Simulation summary

Formula  Symmetry  Theory  Result  experiment
beta-SnWO4  -  HSE06  calculated smallest direct gap 4.74 eV  optical gap = 2.91 eV (β, powder, microcubes)
Na4Mg3Sb2O10  #5  r²SCAN  calculated smallest direct gap 3.76 eV  -
zinc-blende BeSe  -  HSE06  calculated smallest direct gap 5.43 eV; volumetric mass density 4.27 g/cm3; decomposition energy ΔEd (compound minus competing phases) -939 meV atom⁻¹  smallest direct gap = 5.5 eV (zincblende, direct gap at zone centre), density = 4.315 g/cm³ (sphalerite)
BaLu2Te4  #62  HSE06  calculated smallest direct gap 1.33 eV  -